Simulation summary

Calculations on interstitial Fe next to interstitial H in diamond cubic Si [Fd-3m] (charge +1, spin 1, about Cs symmetry, nucleus: Si with 4 Si at 2.34 to 2.36 Å and 1 H at 2.41 Å, 4.63 Å from the atom with the most spin) with HSE06 yield a net spin on the atom (in its Voronoi cell) of -0.013 electrons, a net s spin on the atom (in its PAW sphere) of -0.003 electrons, a net p spin on the atom (in its PAW sphere) of -0.004 electrons and a net d spin on the atom (in its PAW sphere) of -0.001 electrons. With r2SCAN+rVV10, we obtain for the reaction [C4H11O3Si]* + Mo(CO)6 → [C4H11O3Si]Mo(CO)5* + CO at a full inhibitor layer of butyltrihydroxysilane (bound by Si(nBu)(OH)3 + OH* → SiC4H11O3* + H2O; 3.6 per nm²), less one molecule per cell, on a-Al<sub>2</sub>O<sub>3</sub> (7.2 OH/nm²) (simulation cell cross-section 1.11 nm²) (remark: one patch of a glass that a learned potential made; the reference layer relaxed to a lower form; the slab has a lower form) a Bader charge of the reacting O atom at the transition state of -1.49 e, a Bader charge of the reacting Mo atom at the transition state of 1.43 e and a Bader charge of the reacting C atom at the transition state of 1.17 e. With HSE06, we obtain for a complex of a substitutional aluminum impurity at the gallium site and a zinc vacancy (Al<sub>Ga</sub>–V<sub>Zn</sub>) in InGaZnO<sub>4</sub> [P2/m, no. 10] (Ga and Zn ordered in rows, charge -1, spin 1/2, about C1 symmetry, nucleus: Al with 5 O at 1.81 to 1.99 Å, part of the defect, 3.98 Å from the atom with the most spin) (remark: this charge is never the stable one; the isotropic part lacks core polarization) an isotropic ²⁷Al hyperfine coupling a of -0.21 MHz and an axial ²⁷Al hyperfine coupling b (A∥ = a + 2b) of 0.27 MHz. Calculations on HfI4 adsorbed on a full inhibitor layer of 3-hexyne (bound by hexyne → C6H9* + ½ H2; 3.2 per nm²), less one molecule per cell, on Ru(0001) (clean surface) (simulation cell cross-section 1.57 nm²) with transition-state theory on r2SCAN+rVV10 (remark: not checked against measurements; it binds more strongly between the inhibitors; with estimated vibrations) yield a log10 of the rate constant of molecular desorption in s⁻¹ (150 °C) of 12.5. Calculations on a surface N atom (bonded to H, N and Al; accepting 2 H bonds from N, donating an H bond to N; level with the adsorbate-free surface's top heavy atom) beside reacted XeF2 (split into Xe (with no bond to the surface), F (with no bond to the surface) and F (on Al)) on AlN(0001) surface with 3/4 of the topmost Al atoms terminated by NH<sub>2</sub> and the remaining 1/4 by NH<sub>3</sub> (adsorbate coverage of 1.00 per nm²) with r2SCAN ΔSCF on r2SCAN+rVV10 geometries (remark: its lab check passed, but had no case like this; the slab has an unscreened polarization field; other products may be lower) yield a final-state (screening) part of the N 1s shift (relative to the substrate's own line) of 0.82 eV. With PBEsol on rescaled r2SCAN geometries, we obtain for a free-standing 0.67 nm thick (110) film of Mo [Im-3m] (3 atomic layers, with 7.1 N atoms/nm² adsorbed in an ordered layer on the top face, 300 K, current along [001]) (remark: not checked against measurements) a ballistic conductance per width (Fermi level shifted by -0.2 eV) of 8.90 G₀/nm, a ballistic conductance per width (Fermi level shifted by -0.1 eV) of 8.43 G₀/nm, a ballistic conductance per width (Fermi level shifted by +0.1 eV) of 8.29 G₀/nm and a ballistic conductance per width (Fermi level shifted by +0.2 eV) of 8.37 G₀/nm. Calculations on the etch step *RhF + *F → RhF2(g) (the Rh is an adatom, and takes F from the terrace) on Rh(111) bearing 9.1 terrace F per nm² (0.99 nm^2 surface supercell) with rev-vdW-DF2//r2SCAN+rVV10 (remark: not checked against measurements; its electronic state is in doubt; r2SCAN+rVV10's magnetism here may be an artefact; the open-shell product is less sure) yield a desorption energy of the gaseous product of 2.29 eV and a desorption energy of the gaseous product (from its lowest adsorbed form found) of 2.52 eV. Calculations on an isolated pair of neutral Mn and Mo atoms (lowest electronic state found, relative to the separate atoms) with scalar-relativistic r2SCAN (remark: not checked against measurements) yield an interaction energy (0.6 Å apart) of 961.2 eV, an interaction energy (0.7 Å apart) of 526.7 eV, an interaction energy (0.8 Å apart) of 290.1 eV, an interaction energy (0.9 Å apart) of 164.5 eV, an interaction energy (1 Å apart) of 95.14 eV and an interaction energy (1.1 Å apart) of 55.09 eV. Calculations on a Pca2_1 HfO<sub>2</sub> (111) slab in vacuum (5 cation layers) (polar axis: c, in-plane lattice: relaxed, reference area: as cut, adsorbates: none) with r2SCAN on r2SCAN+rVV10 geometries (remark: not checked against measurements) yield an energy of the crystal that it was cut from relative to the bulk monoclinic (P21/c) phase of 61.7 meV per cation and a vacuum level at the polarization's positive face minus that at its negative face of -2.40 eV. Calculations on the etch step (*O)Si(OH)3 + HF(g) → *OH + SiF(OH)3(g) (HF breaking the last Si-O back bond; once the site has reacted with 1 H2O) on α-quartz SiO2(0001) with 9.7 geminal silanols per nm² (1.44 nm² cell) with transition-state theory on rev-vdW-DF2//r2SCAN+rVV10 (remark: r2SCAN+rVV10 missed its lab check on barriers) yield a log10 of the rate of crossing the barrier in s⁻¹ (from the gas at 1 Torr, per free site, 25 °C) of -11.4, a log10 of the rate of crossing the barrier in s⁻¹ (from the gas at 1 Torr, per free site, 250 °C) of -5.6, a log10 of the rate of crossing the barrier in s⁻¹ (from the gas at 1 Torr, per free site, 600 °C) of -2.5, a log10 of the rate constant of crossing the barrier in s⁻¹ (from the adsorbed state, 25 °C) of -5.6 and a log10 of the rate constant of crossing the barrier in s⁻¹ (from the adsorbed state, 250 °C) of 1.8. With r2SCAN+rVV10, we obtain for TiN(100), bare before modification, with each of 5.6 N per nm² replaced by 3 Cl (0.71 nm^2 surface supercell) (remark: a rebuilt layer, which a real surface needn't reach) a work function of 5.76 eV and a change in work function from the unmodified surface of 2.96 eV. Calculations on In on Be's site in wurtzite BeO [P63mc] (charge +1, no free-carrier scattering, 1e20 defects/cm³, averaged over directions) with r2SCAN + T-matrix and Boltzmann transport (remark: this method missed its lab check on dopants that give free carriers; the defect's scattering is probably a little low) yield a lattice thermal conductivity at 200 K of 168 W/(m K), a lattice thermal conductivity at 400 K of 123 W/(m K) and a lattice thermal conductivity at 600 K of 89.0 W/(m K).